{"compound": "wurtzite AlN", "space_group": "P6_3mc", "system": "V_N–Sc_Al complex, charge +2, spin 1/2, about Cs symmetry, nucleus: N with 4 Al at 1.82 to 1.91 Å, 4.71 Å from the atom with the most spin, mean of 2 alike", "method": "DFT-HSE06", "principal ¹⁴N hyperfine value (smallest in size) [MHz]": 2.57, "principal ¹⁴N hyperfine value (middle in size) [MHz]": 2.60, "principal ¹⁴N hyperfine value (largest in size) [MHz]": 6.49, "core-polarization part of the isotropic ¹⁴N hyperfine coupling [MHz]": -1.14}